First-principles data

According to r2SCAN, SrBa2 (Immm) has a lightness (L*) of 79, an a* of 0.00, a b* of 8 and a chroma C* of 8. According to r2SCAN, ReB2-type RuB2 has a mean Bader charge on ruthenium atoms of 0.17 e and a mean Bader charge on boron atoms of -0.08 e. At the r2SCAN+U level, SrVF5 (P21/c) shows a hull distance of 0.0 meV atom⁻¹ and a crystallographic density Dx of 4.14 g/cm^3. According to r2SCAN, SnGaMg6 (Amm2) has a first-neighbor distance r(Mg–Mg) of 3.06 Å, a nearest-neighbour Mg–Ga distance of 3.08 Å and a nearest-neighbour Mg–Sn distance of 3.11 Å. At the r2SCAN level, CaAc2ZrO6 (P21/c) shows a calculated minimum direct band gap of 5.07 eV and a calculated Eg (with SOC) of 4.96 eV. According to r2SCAN, Sn2Pt7YGe2 (I4/mmm) has a C_abs/V of a small sphere in water (400–700 nm) of 14 μm²/μm³ and a C_abs/V of a small sphere in water (700–1350 nm) of 5.4 μm²/μm³. According to r2SCAN, CrTlP2S7 (C2) has a number of 6s electrons per thallium atom in filled states of 2.0, an occupied Tl 6s band center relative to the valence band maximum of -4.11 eV, a number of 6p electrons per thallium atom in filled states of 0.7, a number of 3d electrons per chromium atom in filled states of 4.7, an occupied Cr 3d band center relative to the valence band maximum of -1.79 eV and a number of 3p electrons per phosphorus atom in filled states of 2.8. At the r2SCAN+U+rVV10 level, Mn2Tl2Cl7 (C2/m) shows an average manganese spin moment with its induced spin polarisation included of 4.5 μ_B.